Computed values

| crystal | symmetry | case | functional | remark | result |
|---|---|---|---|---|---|
| MnGaGe(1 1 1) | P4/nmm | - | the study of adsorption in BEEF-vdW (on RPBE's structures) | - | spread of the adsorption energy of O over BEEF-vdW's ensemble 0.22 eV; spread of the adsorption energy of N over BEEF-vdW's ensemble 0.22 eV; spread of the adsorption energy of N less that of O over BEEF-vdW's ensemble 0.20 eV |
| Ca8Cr7SbF40 | P-1 | - | r²SCAN+U | - | bulk modulus 53 GPa |
| CdZn2Te3 | Imm2 | (010) surface | r²SCAN | - | surface energy 0.29 J/m2 |
| Sc3Cu4Ge4 | Immm | - | r²SCAN+rVV10 | - | volume 15.6 Å³/atom |
| KYSiS4 | P21 | - | r²SCAN | - | volume 24.8 Å³/atom |
| MnAl31Bi16P16 | C2 | - | HSE | - | calculated band gap 0.35 eV |
| NbP (niobium monophosphide) | I41md | - | GGA-PBEsol | - | net moment 0.00 μB/atom |
| Fe2Ni5Ga | Cmmm | - | r²SCAN | - | calculated band gap 0.00 eV |
| Hf2V2C3(2 0 1) | C2/m | - | r²SCAN | - | work function 3.77 eV |
| Ca3BeCo16O32 | P1 | - | r²SCAN+U | - | largest atomic moment 1.05 μB; magnetisation 0.00 T; lead of parallel spins over the best other order -14 meV per magnetic atom |
| Zr8CO3 | C2/m | He interstitial (He_i) | r²SCAN | - | binding energy of one added He atom -2.27 eV; volume that one added He atom takes up 4.3 Å³; change of the cell's net moment with one He atom added 0.00 μB |
| Zr10Al3Sb3 | P-62m | - | r²SCAN | - | bulk modulus 113 GPa |
| CdGa4As4S | R3m | - | r²SCAN | - | bulk modulus 70 GPa |
| BaPd4P2 | Cmmm | (010) surface | r²SCAN | on (010), S next to Ba, H to P and Pd | energy of H2S's fragments side by side in r2SCAN -0.84 eV |
| La16OsO16Se3S8 | Cm | - | r²SCAN | - | energy of formation -3.04 eV/atom |
| Gd2Mo4O15 | P21/c | - | r²SCAN+U | - | shear modulus 26 GPa; Young's modulus 66 GPa |
| HfNi2Si3 | I4/mmm | - | r²SCAN | - | density 7.65 g/cm³; energy above competing phases -4 meV/atom; cohesive energy 5.61 eV/atom; states at Fermi level 0.30 per eV per atom |
| Sm3SbO7 | Cmcm | - | GGA-PBEsol | - | volume 13.9 Å³/atom |
| KZnBi(11-22) | P-6m2 | - | RPBE | - | ionization energy 3.57 eV |
| CsTmSiS4(0 1 0) | P212121 | - | r²SCAN | - | surface energy 0.26 J/m2 |
| Ba8InRh7F40(0 1 0) | P-1 | - | r²SCAN | perhaps lowered by a distortion | surface energy 0.54 J/m2 |
| Ag8Sn3RuTe4S8(0 1 1) | Fmm2 | - | r²SCAN+rVV10 | - | surface energy 0.37 J/m2 |
| Mn2Rh3Al | Cmmm | - | r²SCAN | - | energy of the cheapest swap of two unlike atoms 0.08 eV |
| MgCd2ZnTe4 | I-42m | nonmagnetic calculation | r²SCAN+rVV10 | - | volume 32.6 Å³/atom |
| La2SnTe | I41/amd | - | r²SCAN+rVV10 | - | volume 34.8 Å³/atom |
| Y2Si3O3N4 | P-421m | - | GGA-PBEsol | - | net moment 0.00 μB/atom |
| Ti3Co2In3 | P-62m | - | r²SCAN | - | largest atomic moment 1.28 μB; magnetisation 0.00 T; size of the spin polarisation at Fermi level 0.00 % |
| Nb2FeB2 | P4/mbm | - | r²SCAN | - | volume 11.4 Å³/atom |
| Ca2CdAs2 | Cmc21 | - | optB86b-vdW | - | density 4.58 g/cm³; energy above competing phases -47 meV/atom |
| Hf3MoCu2 | Cmmm | - | r²SCAN | - | bulk modulus 141 GPa |
| Rh3Ge7(1 1 0) | Im-3m | - | r²SCAN | - | surface energy 1.00 J/m2 |
| Dion–Jacobson layered perovskite CsBa2Nb3O10 | - | - | r²SCAN | - | bulk modulus 95 GPa |